When HI adsorbed on the Si-terminated NbSi₂(101̄2) surface precovered with 9.8 Si atoms/nm² (1.53 nm² cell) is calculated with r2SCAN+rVV10//rev-vdW-DF2 (remark: the same calculation in rev-vdW-DF2 missed its lab check on clean surfaces; an adsorbed state may be short-lived), the surface binding energy of the adsorbate, E_b (negative if bound) is -0.34 eV. We ran optB88-vdW//rev-vdW-DF2 on AlCl₃ on Al/Rh-terminated RhAl(110) with 5.9 preadsorbed Cl atoms/nm² (1.01 nm² cell) (remark: the same calculation in rev-vdW-DF2 missed its lab check on clean surfaces; an adsorbed state may be short-lived) and found that its surface binding energy of the adsorbate, E_b (negative if bound) is -1.12 eV. When an O atom (neighbours Ga at 1.82 Å (which has 4 O), Ga at 1.83 Å (4 O), In at 2.10 Å (5 O)) in reduced-density amorphous InGaZnO₄ (ρ = 5.53 g cm⁻³) (defect-free, quenched sample 8, 1 eV broadening, energy scale calibrated to ZnO's measured peak) is calculated with r2SCAN with a full core hole (remark: not checked against measurements; a learned potential made the glass), the σ_peak (O K-edge absorption, 1st of 2 peaks) is 0.78 Mb and the O K-edge XAS intensity at the top of peak 2 of 2 (as a cross section) is 1.23 Mb. When an N vacancy with added 2 F near the interface of pseudomorphic Al0.25Ga0.75N on GaN(0001) (1.6 Å into the GaN from interface 1, the Ga face, (0001), of GaN against Al0.25Ga0.75N) is calculated with DFT (r2SCAN) (remark: one site in one model; shallow levels aren't counted), the stable charge state across the GaN band gap is 1 e. When Ruddlesden-Popper Ba5Zr4O13 (stress-free, space group C2/c, the ideal Ruddlesden-Popper cell's axes a ≤ b) is calculated with DFT-PBEsol (remark: the same calculation in r2SCAN+rVV10 missed its lab check; its symmetry isn't settled), the soft-mode frequency along the a axis is 96 cm-1, the soft-mode frequency ω_s in the b direction is 96 cm-1, the soft-mode wavenumber along c is 120 cm-1, the fractional soft-mode contribution to ε_ion along a is 0.12, the ratio of the soft-mode dielectric strength to the ionic permittivity along b is 0.12 and the proportion of the ionic dielectric response along c arising from the soft phonon is 0.41. When the metal atom (of those within 4 Å) whose 1s level changes most at interstitial H (charge +1) in non-crystalline In–Ga–Zn oxide with [In]:[Ga]:[Zn] = 2:2:1 is calculated with LAK ΔSCF on r2SCAN geometries (remark: not checked against measurements; a learned potential made the glass; without the cell's charged background, about 0.2 eV higher per unit of positive charge; some sites include a lasting rearrangement of the glass), the maximum ΔE_B(Zn 2p) over 11 Zn-occupied sites, referenced to the mean for Zn in the defect-free film is 0.74 eV. We ran HSE06 on r2SCAN geometries on an O atom (bonded to 3 In and 1 Zn; to 3 In without the defect; 3.69 Å from the defect) at interstitial H (charge -1; as a hydroxyl; nearest metals Zn at 2.3 Å, Zn at 2.6 Å, In at 2.7 Å, In at 2.7 Å and In at 3.0 Å) in indium zinc oxide (amorphous, 5 In per 1 Zn) (remark: such values missed their lab check; a learned potential made the glass; it may ionize in a larger cell; metals trap two of the electrons, and in HSE06 such forms are almost never as stable as charge +1; includes a lasting rearrangement of the glass) and found that its ¹⁷O C_Q is 4.40 MHz. When the reaction Si-H* + SiH3(NiPr2) → Si-SiH3* + HNiPr2 (ligand exchange on a hydrogen-ended surface) on H-ended Si(110), one H bonded to each top-layer Si atom (1.25 nm² cell) is calculated with transition-state theory on r2SCAN+rVV10 (remark: not checked against measurements), the common logarithm of the rate constant in s⁻¹ for the adsorbed reactant to cross the barrier at 100 °C is -4.0, the common logarithm of the rate constant in s⁻¹ for the adsorbed reactant to cross the barrier at 200 °C is -0.6, the common logarithm of the rate constant in s⁻¹ for the adsorbed reactant to cross the barrier at 300 °C is 1.6 and the common logarithm of the rate constant in s⁻¹ for the adsorbed reactant to cross the barrier at 400 °C is 3.2. When planar-constrained hexagonal h-GaN with 16.7% of the cations replaced by Zn and 16.7% by Ge (stress-free, one quasi-random Ga32Zn8Ge8N48 cell) is calculated with HSE06 on r2SCAN+rVV10 geometries (remark: not checked against measurements), the total energy difference with respect to the wurtzite phase is 463.3 meV per formula unit. We ran ωB97X-D3(BJ) on the gas-phase reaction Hf(CH₃O)₄ + HBr → Hf(CH₃O)₃Br + CH₃OH and found that its r(Hf–Br) for the bond formed in the first product is 2.53 Å, its Mayer bond order (MBO) of the newly formed Hf–Br bond in the first product is 0.93, its partial atomic charge (Hirshfeld) on Hf in product 1 is 0.80 e, its new H–O bond length in the second product is 0.96 Å and its Mayer bond order of the new H-O bond in the second product is 0.98. We ran DFT (r2SCAN) on carbon at an interstitial site (Cᵢ) in iridium dioxide (#136) (another low site, C takes a site of O and pushes that atom out, C next to 1 O, host O displaced off the lattice sites, 0.46 Å from the nearest ideal O site) and found that its shortest C-O interatomic distance is 1.26 Å. We ran PBEsol on HSE06 geometries on a beryllium–beryllium defect pair (Be_{B}–Be_{B}) in h-boron nitride (#194) (at the measured lattice, charge -1, spin 1/2, about C2 symmetry) and found that its N↑ − N↓ summed over all B atoms is 0.04 electrons, its N↑ − N↓ summed over all Be atoms is 0.04 electrons and its N↑ − N↓ summed over all N atoms is 0.92 electrons. We ran HSE06 + a hydrogenic model with r2SCAN's band mass on boron on the cadmium site (B_{Cd}) in cadmium(II) telluride (remark: spin-orbit coupling matters here, and is left out; this method missed its lab check) and found that its donor level (0/+) above E_v is 1.56 eV and its donor level (0/+) below E_c is 0.01 eV. When the reaction SiH3Cl* → SiH3* + Cl* on Ni/Si-terminated NiSi(111) precovered with 1.9 (Cp) per nm² (1.54 nm² cell) is calculated with r2SCAN+rVV10//rev-vdW-DF2 (remark: the same calculation in rev-vdW-DF2 missed its lab check on clean surfaces' barriers; the clean surface was searched harder than the layer; it binds differently on the clean surface; the clean surface's cell may differ in width), the ΔE_TS relative to the clean surface (gas-phase reference for both) is -0.54 eV. We ran DD-PBE0 on HSE06 geometries on a silicon–silicon defect pair (Si_{Al}–Si_{Al}) in theta-aluminium oxide (#12) (charge -1, spin 1/2, on the Al site with 4 O at a mean 1.77 Å and the Al site with 6 O at a mean 1.93 Å, about Cs symmetry, nucleus: Al with 6 O at 1.84 to 1.98 Å, 3.23 Å from the atom with the most spin, mean of 2 alike) (remark: this charge is never the stable one; the isotropic part lacks core polarization) and found that its isotropic hyperfine parameter a for ²⁷Al is 39.5 MHz and its ²⁷Al anisotropic hyperfine constant b (A∥ = a + 2b) is 2.62 MHz. When an O atom (bonded to 4 Zn; 3.13 Å from the defect) at an O vacancy (charge +2; the missing O was bonded to 1 In and 2 Zn; nearest metals In at 2.1 Å, Zn at 2.3 Å, Zn at 2.4 Å, Zn at 3.1 Å and Zn at 3.1 Å) in indium zinc oxide (amorphous, 1 In per 5 Zn) is calculated with DFT (r2SCAN) (remark: such values missed their lab check; a learned potential made the glass), the ¹⁷O C_Q is -3.01 MHz and the η_Q is 0.77.